First-principles data

compound, space group, system, functional, result, observed
InTaN, "Cmc21, orthorhombic", -, r²SCAN, density 10.63 g/cm³; cohesive energy 5.89 eV/atom; states at Fermi level 0.21 per eV per atom, -
ScVN2, "Fd-3m, cubic", -, r²SCAN, density 5.14 g/cm³; energy above competing phases 51 meV/atom; cohesive energy 6.29 eV/atom; states at Fermi level 0.12 per eV per atom, -
Fe2Rh3Si, "P-3m1, trigonal", -, r²SCAN, density 9.51 g/cm³; energy above competing phases 45 meV/atom; cohesive energy 5.50 eV/atom; states at Fermi level 0.71 per eV per atom, -
Sc3O4, "Cc, monoclinic", -, r²SCAN, density 3.70 g/cm³; energy above competing phases 67 meV/atom; cohesive energy 6.96 eV/atom, -
ReMnGe2, "P21/m, monoclinic", -, r²SCAN, density 10.39 g/cm³; energy above competing phases 68 meV/atom; cohesive energy 4.64 eV/atom; states at Fermi level 0.38 per eV per atom, -
CaNiN2, C2/m, -, r²SCAN, density 3.70 g/cm³; energy above competing phases 57 meV/atom; cohesive energy 4.60 eV/atom; states at Fermi level 0.24 per eV per atom, -
Ir2Cu2AgZn4Al, "R-3m, rhombohedral", -, r2SCAN+rVV10, density 11.26 g/cm³; cohesive energy 3.97 eV/atom; states at Fermi level 0.239 per eV per atom, -
In3WN5, "P21, monoclinic", -, r²SCAN, density 6.71 g/cm³; energy above competing phases 95 meV/atom; cohesive energy 4.47 eV/atom, -
RbN, "Immm, orthorhombic", -, r²SCAN, density 3.26 g/cm³; energy above competing phases 72 meV/atom; cohesive energy 2.84 eV/atom, -
NbSbSe4, "P21/m, monoclinic", -, r2SCAN+rVV10, density 5.80 g/cm³; energy above competing phases 54 meV/atom; cohesive energy 3.98 eV/atom; states at Fermi level 0.13 per eV per atom, -
Mn3FeGe3, "Pm, monoclinic", -, r²SCAN, density 7.41 g/cm³; energy above competing phases 59 meV/atom; cohesive energy 3.81 eV/atom; states at Fermi level 0.46 per eV per atom, -
Sr2In3N2, "Immm, orthorhombic", -, r²SCAN, density 6.10 g/cm³; energy above competing phases 87 meV/atom; cohesive energy 3.39 eV/atom; states at Fermi level 0.09 per eV per atom, -
zirconium monoboride, "Pnma, orthorhombic", -, r²SCAN, density 6.23 g/cm³; cohesive energy 6.68 eV/atom; states at Fermi level 0.576 per eV per atom, "ZrB (cubic, Fm-3m): density 6.7 g/cm³ (theoretical density)"
BeRh2SiS6, P21/c, no spin, r2SCAN+rVV10, density 4.19 g/cm³; cohesive energy 4.55 eV/atom, -
Zn2FeScO5, "C2/m, monoclinic", -, r2SCAN+U, density 4.96 g/cm³; energy above competing phases 14 meV/atom, -
La3Th3PaO13, "R-3, rhombohedral", -, r²SCAN, density 8.21 g/cm³; energy above competing phases 13 meV/atom; cohesive energy 7.64 eV/atom, -
MgZnNiPtS4, "P-1, triclinic", -, r2SCAN+rVV10, density 5.35 g/cm³; energy above competing phases 86 meV/atom; cohesive energy 4.19 eV/atom, -
NaLi5Ba3Fe3Al3As8P, Pmmn, -, r²SCAN, density 4.50 g/cm³; cohesive energy 3.58 eV/atom; states at Fermi level 0.024 per eV per atom, -
Sr2CuFeN2, P42/mnm, -, r²SCAN, density 5.09 g/cm³; cohesive energy 4.17 eV/atom, -
Na2BeB2O5, "P21, monoclinic", -, r²SCAN, density 2.75 g/cm³; energy above competing phases 155 meV/atom; cohesive energy 5.66 eV/atom, -
Dy2ScGe2, "P4/mbm, tetragonal", -, r²SCAN, density 7.55 g/cm³; energy above competing phases 28 meV/atom; states at Fermi level 0.60 per eV per atom, -
VSiO3, "C2/c, monoclinic", -, r2SCAN+U, density 4.01 g/cm³; energy above competing phases 19 meV/atom, -
AuCr2SbO4, P3, -, r2SCAN+U+rVV10, density 7.49 g/cm³; energy above competing phases 50 meV/atom; states at Fermi level 0.06 per eV per atom, -
Cr5B2, "Cmmm, orthorhombic", -, r²SCAN, density 6.55 g/cm³; energy above competing phases 14 meV/atom; cohesive energy 4.49 eV/atom; states at Fermi level 0.33 per eV per atom, -